[r2SCAN] K3TaNb2O9 in Amm2, neutral point defect Vac_O (site 4 of 5), 30-atom cell, from the pure elements: formation energy = 6.0 eV
[PET-OMat-S (machine-learned potential)] InAlPAs in R3m, neutral point defect Al_i, 28-atom cell, from the pure elements: formation energy = 2.4 eV
[LDA] NiCo2S4 in I41/amd, neutral Co interstitial, 28-atom cell, from the pure elements (remark: doubtful: it includes the strain energy of another functional's geometry): formation energy = 0.3 eV
[rVV10] AsSbSe3 in Pnma, neutral point defect Se_i, 40-atom cell, from the pure elements: formation energy = 0.9 eV
[PBE] HfSi2N4 in Pm, neutral point defect Vac_N (site 2 of 8), 28-atom cell, from the pure elements (remark: doubtful: it includes the strain energy of another functional's geometry): formation energy = 3.2 eV
[MACE-MPA-0 (machine-learned potential)] Ti4CN3 in Pm-3m, neutral point defect Vac_Ti (next to 6 N), 32-atom cell, from the pure elements: formation energy = 4.1 eV
[PET-OMat-S+D3(BJ) (machine-learned potential)] WMoSe3Te in P3m1, neutral point defect Se_Te, 24-atom cell, from the pure elements: formation energy = -0.8 eV
[PET-OMat-S (machine-learned potential)] NbMoS2Se2 in P-6m2, neutral Mo vacancy, 24-atom cell, from the pure elements (remark: doubtful: it includes the strain energy of another functional's geometry): formation energy = 4.9 eV
[PBEsol] Hg3Zn2SeTe4 in Cm, neutral point defect Se_Hg (site 2 of 3), 30-atom cell, from the pure elements: formation energy = 1.5 eV
[MACE-MPA-0 (machine-learned potential)] Ga2Al3P5 in Cm, neutral point defect Vac_P (site 4 of 5), 30-atom cell, from the pure elements: formation energy = 3.2 eV
[SevenNet-0 (machine-learned potential)] fluorite-type niobium dihydride in Fm-3m, neutral point defect Vac_H, 24-atom cell, Nb-rich: formation energy = -0.2 eV
[r2SCAN] PdNiGe in Pmn21, neutral point defect Vac_Pd (site 2 of 2), 24-atom cell, from the pure elements (remark: doubtful: it includes the strain energy of another functional's geometry): formation energy = 0.7 eV
[PBE+D4] InGaAlAs3 in P3m1, neutral In-on-Ga antisite, 24-atom cell, from the pure elements: formation energy = 0.3 eV
[MACE-MPA-0 (machine-learned potential)] Mg2Zn3O5 in Imm2, neutral O vacancy (site 2 of 3), 30-atom cell, from the pure elements: formation energy = 5.3 eV
[PBE] LiRuSn4 in I4/mcm, neutral point defect Li_Sn, 24-atom cell, from the pure elements: formation energy = 0.4 eV
[LAK] In2AlNSb2 in P3m1, neutral point defect Vac_In (4-fold site), 24-atom cell, from the pure elements (remark: doubtful: it includes the strain energy of another functional's geometry): formation energy = 0.2 eV